rhombohedral TaNbC₂ (R3̄m, #166) by r2SCAN -> density 11.06 g/cm³, energy above competing phases 18 meV/atom, cohesive energy 8.07 eV/atom, states at Fermi level 0.33 per eV per atom